{"formula": "the reaction Co(tmeda)(C2H4)Cl* → Co(tmeda)Cl* + C2H4* on Al/Co-terminated CoAl(110)", "case": "tmeda: tetramethylethylenediamine", "xc": "rev-vdW-DF2", "Co–C distance in the transition state, breaking bond [Å]": 2.75, "magnitude of the imaginary vibrational wavenumber at the saddle point, slab kept rigid [1/cm]": 84, "net Bader charge of the adsorbate at the transition state [e]": -1.05, "zero-point energy correction to the forward activation energy [eV]": -0.02}
{"formula": "reaction CoCp(CO)2* + H* → Co(CO)2* + CpH* on Co/Si-terminated CoSi2(110)", "xc": "rev-vdW-DF2", "remark": "the saddle is only one stage's, and another may be higher; DFT didn't follow the whole path", "Co–C distance in the transition state, breaking bond [Å]": 2.12, "forming C-H bond distance at the TS [Å]": 1.66, "magnitude of the imaginary vibrational wavenumber at the saddle point, slab kept rigid [1/cm]": 673, "net Bader charge of the adsorbate at the transition state [e]": -0.51, "zero-point energy correction to the forward activation energy [eV]": -0.05}